First-principles data

When a substitutional C atom adjacent to C in an interstitial position in Si-I (charge -1, spin 1/2, about C2v symmetry, nucleus: Si with 4 Si at 2.34 to 2.35 Å, 4.43 Å from the atom with the most spin, mean of 4 alike) is calculated with PBEsol on HSE06 geometries (remark: the isotropic part lacks core polarization), the Fermi-contact hyperfine coupling a for silicon-29 is -4.86 MHz and the A_dip(²⁹Si) (A∥ = A_iso + 2A_dip) is -1.39 MHz.